First-principles data

Compound	Space group	Case	Theory	Remark	Result
GeSiS2O2	C2	-	r2SCAN meta-GGA	-	calculated band gap 3.14 eV
L10 AuCu	P4/mmm, no. 123	(1 1 0) facet, 12.1 Å slab	WC	doubtful	density of states within about 0.2 eV of the Fermi level 0.258 states/eV per atom